Computed values

* clean Si(001)-2×1, reaction GeH4(g) → GeH3* + H* (dissociative adsorption) at neighbouring atoms of two dimers in one row (bare Ge and bare Ge), 2.36 nm² cell: r2SCAN+rVV10 d(Ge–Ge) at the TS (bond formed) 2.93 Å, TS distance between the H and Ge atoms that become bonded 1.76 Å, TS bond length of the Ge–H bond that is cleaved 1.80 Å, lower bound on the imaginary mode frequency at the first-order saddle point 298 cm-1
* clean germanium (001) surface with a 2×1 reconstruction, reaction GeCl4(g) → GeCl3* + Cl* (dissociative adsorption; the two halves go to facing atoms of two dimer rows) at whichever two nearby dimer atoms give the lowest path (bare Ge and bare Ge), 2.56 nm² cell: r2SCAN+rVV10 d(Ge–Ge) at the TS (bond formed) 3.15 Å, TS distance between the Cl and Ge atoms that become bonded 3.19 Å, TS bond length of the Ge–Cl bond that is cleaved 2.17 Å, lower bound on the imaginary mode frequency at the first-order saddle point 63 cm-1